{"compound": "CoPt2Zn", "space_group": "P4mm", "method": "PBEsol", "mass per unit volume [g/cc]": 15.90, "mean NN distance [Å]": 2.575, "a [Å]": 2.725, "unit-cell edge length c [Å]": 7.237, "⟨d⟩ from the Pt site to its 12 NNs [Å]": 2.719}